formula, space group, theory, remark, highest zone-center phonon frequency [cm-1]
YTi2Al4, I4/mmm, PBEsol, without LO-TO splitting, 358
YSiO, R-3m, PBEsol, without LO-TO splitting, 445
Y3Au2Ga, P4/mmm, PBEsol, without LO-TO splitting, 166
Au4Cu5Zn, C2/m, PET-OMAD-S (machine-learned potential), without LO-TO splitting, 201
TiPd4, I4/m, PBEsol, without LO-TO splitting, 201
SrPtH4, Immm, PBEsol, without LO-TO splitting, 2098
Ag3Cu2, P4mm, PET-MAD-S 1.6 (machine-learned potential), without LO-TO splitting, 217
ScRhAu2, I-4m2, PET-OMat-S (machine-learned potential), without LO-TO splitting, 208